First-principles data

C13H12N2O2 (space group P-1), biaxially strained by +0.8% in the (001) plane by HSE06+D3 → εzz (z normal to the (001) plane) -1.230 %
C13H11Br2N2Sb (space group Cm), biaxially strained by +1% in the (001) plane by r2SCAN meta-GGA (remark: doubtful: the cell may not be fully relaxed) → εzz (z normal to the (001) plane) -1.216 %
La5CoSn (space group P4/mmm), biaxially strained by -2.4% in the (001) plane by r2SCAN meta-GGA → εzz (z normal to the (001) plane) 2.922 %
MoRh8 (space group I4/mmm), biaxially strained by -3% in the (001) plane by r2SCAN meta-GGA → εzz (z normal to the (001) plane) 2.931 %
YbScRh2Te2 (space group P-4m2), -1% biaxial strain in the (001) plane by r2SCAN meta-GGA → εzz (z normal to the (001) plane) 0.863 %
GeSiO4 (space group I41md), +3% biaxial strain in the (001) plane by r2SCAN meta-GGA → εzz (z normal to the (001) plane) -1.485 %
ZrNiGe4 (space group P4/mmm), biaxially strained by +1% in the (001) plane by r2SCAN meta-GGA → εzz (z normal to the (001) plane) -0.828 %
AgCo4 (space group I4/m), -1.5% biaxial strain in the (001) plane by DFT (PBEsol) → εzz (z normal to the (001) plane) 2.018 %
Ir5CoAl4 (space group P4/mmm), +1% biaxial strain in the (001) plane by DFT (PBEsol) → εzz (z normal to the (001) plane) -1.095 %
CrCu2ZnN (space group P4/mmm), -3% biaxial strain in the (001) plane by DFT (PBEsol) → εzz (z normal to the (001) plane) 1.742 %
Y2RePt3Si4 (space group P-4m2), biaxially strained by +1.5% in the (001) plane by r2SCAN meta-GGA → εzz (z normal to the (001) plane) -1.488 %
TaRhAu (space group I4mm), biaxially strained by -2.4% in the (001) plane by r2SCAN meta-GGA → εzz (z normal to the (001) plane) 2.661 %
Ce3Ni2B2N3 (space group I4/mmm), biaxially strained by -0.5% in the (001) plane by r2SCAN meta-GGA → εzz (z normal to the (001) plane) 0.324 %
Ca5Bi2O2 (space group P4/mmm), +1.2% biaxial strain in the (001) plane by HSE06 hybrid DFT → εzz (z normal to the (001) plane) -0.516 %
In4Al2Sb3As3 (space group P-4m2), biaxially strained by +1.2% in the (001) plane by r2SCAN meta-GGA → εzz (z normal to the (001) plane) -1.249 %
Fe2WCSn (space group P4/mmm), -1% biaxial strain in the (001) plane by DFT (PBEsol) → εzz (z normal to the (001) plane) 0.379 %
La6Sn3O2 (space group I4/mmm), biaxially strained by +2.4% in the (001) plane by r2SCAN meta-GGA → εzz (z normal to the (001) plane) -1.535 %
MoFe2Pt3 (space group P4/mmm), biaxially strained by -1.6% in the (001) plane by DFT (PBEsol) → εzz (z normal to the (001) plane) 1.536 %
SrCu4Sn2 (space group I4/mcm), -1.2% biaxial strain in the (001) plane by r2SCAN meta-GGA → εzz (z normal to the (001) plane) 0.949 %
Pd5PbAs (space group P4/mmm), biaxially strained by -2.4% in the (001) plane by r2SCAN meta-GGA → εzz (z normal to the (001) plane) 2.981 %
Pb4SnSe3Te2 (space group I4mm), biaxially strained by -2% in the (001) plane by HSE06 hybrid DFT → εzz (z normal to the (001) plane) 1.295 %
Co3Al2 (space group P4/mmm), biaxially strained by +0.5% in the (001) plane by DFT (PBEsol) → εzz (z normal to the (001) plane) -0.679 %
Cd2Zn3Se5 (space group I-4m2), biaxially strained by +2.4% in the (001) plane by HSE06 hybrid DFT → εzz (z normal to the (001) plane) -2.997 %
cadmium silicon phosphide (CdSiP2) (space group I-42d), biaxially strained by +0.75% in the (001) plane by HSE06 hybrid DFT → εzz (z normal to the (001) plane) -0.905 %